Computed values

antiperovskite AgMn$_{3}$N (#221) was studied in r²SCAN, where its shear modulus equals 89 GPa and its Young's modulus equals 218 GPa.

As2Se3 (C2/m) was studied in r²SCAN, where its shear modulus equals 14 GPa and its Young's modulus equals 34 GPa. Measurements on As2Se3 (amorphous) find a shear modulus of 7 GPa. Measurements on As2Se3 (amorphous, glass) find a Young's modulus of 18.3 GPa.

Fe$_2$OCl$_4$ (#12) was studied in r²SCAN+U+rVV10, where its shear modulus equals 11 GPa and its Young's modulus equals 29 GPa.

Within r²SCAN, Nb$_3$Ga$_2$ (#127) is found to have a shear modulus of 107 GPa and a Young's modulus of 268 GPa.

Sc$_3$N (#164) was studied in r²SCAN, where its shear modulus equals 51 GPa and its Young's modulus equals 127 GPa.

LiCuO$_2$ (#166) was studied in r²SCAN+U, where its shear modulus equals 81 GPa and its Young's modulus equals 203 GPa.

Within r²SCAN, Sc2Fe3Co (P4332) is found to have a shear modulus of 73 GPa and a Young's modulus of 183 GPa.

Co$_3$Rh$_5$ (#194) was studied in PBEsol, where its shear modulus equals 132 GPa and its Young's modulus equals 338 GPa.

SrMg(CO$_3$)$_2$ (#148) was studied in r²SCAN, where its shear modulus equals 38 GPa and its Young's modulus equals 100 GPa.

Within r²SCAN, BiTi11N11 (P4/nmm) is found to have a shear modulus of 101 GPa and a Young's modulus of 244 GPa.

Ca$_2$SCl$_2$ (#166) was studied in r²SCAN+rVV10, where its shear modulus equals 15 GPa and its Young's modulus equals 37 GPa.

LaMgGaTe4 (Ama2) was studied in r²SCAN+rVV10, where its shear modulus equals 21 GPa and its Young's modulus equals 52 GPa.

Au2HgIn (Pmmn) was studied in r²SCAN+rVV10, where its shear modulus equals 16 GPa and its Young's modulus equals 44 GPa.

BaLaNb$_2$O$_7$ (#74) was studied in r²SCAN, where its shear modulus equals 75 GPa and its Young's modulus equals 196 GPa.

CaMg$_3$Cd$_2$Bi$_2$Sb$_2$ (#10) was studied in r²SCAN, where its shear modulus equals 20 GPa and its Young's modulus equals 52 GPa.

B2 ScCu (#221) was studied in r²SCAN, where its shear modulus equals 45 GPa and its Young's modulus equals 116 GPa.

Within r²SCAN+U, orthorhombic CaVO3 (Pnma) is found to have a shear modulus of 100 GPa and a Young's modulus of 255 GPa.

Within r²SCAN, MnTiNbN$_2$ (#129) is found to have a shear modulus of 137 GPa and a Young's modulus of 343 GPa.

Ag$_4$CdFe$_2$TiO$_8$ (#12) was studied in r²SCAN, where its shear modulus equals 33 GPa and its Young's modulus equals 93 GPa.

LiMnAs (#129) was studied in r²SCAN+rVV10, where its shear modulus equals 37 GPa and its Young's modulus equals 88 GPa.

Mo$_3$C$_2$H (#187) was studied in r²SCAN, where its shear modulus equals 209 GPa and its Young's modulus equals 516 GPa.

Fe$_{13}$Co$_2$Rh$_5$ (#139) was studied in r²SCAN, where its shear modulus equals 101 GPa and its Young's modulus equals 260 GPa.

Within PBEsol, Cr5Si3 (P63/mcm) is found to have a shear modulus of 140 GPa and a Young's modulus of 348 GPa.

YFeC (P42/mmc) was studied in r²SCAN, where its shear modulus equals 63 GPa and its Young's modulus equals 160 GPa.

ScCoPt2 (I4/mmm) was studied in r²SCAN, where its shear modulus equals 75 GPa and its Young's modulus equals 198 GPa.

Co$_2$Ni$_{13}$ (#2) was studied in r²SCAN, where its shear modulus equals 108 GPa and its Young's modulus equals 279 GPa.

ZnZrN$_2$ (#33) was studied in r²SCAN, where its shear modulus equals 44 GPa and its Young's modulus equals 120 GPa.

Within r²SCAN, KTlBiF$_6$ (#14) is found to have a shear modulus of 17 GPa and a Young's modulus of 45 GPa.

Within r²SCAN, Na5LiB6O12 (C2) is found to have a shear modulus of 22 GPa and a Young's modulus of 59 GPa.

Within r²SCAN, ordered W$_{0.5}$Mo$_{0.5}$CrC$_2$ (#166) is found to have a shear modulus of 155 GPa and a Young's modulus of 397 GPa.

Within r²SCAN, GdY$_3$RuI$_5$ (#1) is found to have a shear modulus of 13 GPa and a Young's modulus of 32 GPa.

sodium hexafluoroantimonate (NaSbF$_6$) (#148) was studied in r²SCAN+rVV10, where its shear modulus equals 12 GPa and its Young's modulus equals 30 GPa.